β-selenium dioxide, -1.6% biaxial strain parallel to (001)
functional: MN12-L
calculated lowest direct band-gap energy E_dir: 4.874 eV

Al3Ga2P2Sb3 (R3m), at 3 gigapascals
functional: DD-RSH-CAM
calculated lowest direct band-gap energy E_dir: 1.019 eV

AlCdGaSe3Te (P1), +3% (100) biaxial strain, out-of-plane dimension fixed
functional: HSE06
calculated lowest direct band-gap energy E_dir: 2.371 eV

Cd4SSeTe2 (P3m1)
functional: DD-r2SCANH
calculated lowest direct band-gap energy E_dir: 1.286 eV